crystal  symmetry  functional  remark  mixing energy relative to CdZnSnO₄ and MgZnSnO₄ in the Pmc21 structure [meV per atom]
ordered Mg₀.₅Cd₀.₅ZnSnO₄  Pm  HSEsol  doubtful: it includes the strain energy of another functional's geometry  3.678